Computed values

[PBEsol+SOC] RhCuAl₆ (P4/mmm): average DOS within approximately ±0.2 eV of the Fermi level = 0.396 states/eV per atom
[r2SCAN] TaRuAl (Imma): average DOS within approximately ±0.2 eV of the Fermi level = 1.016 states/eV per atom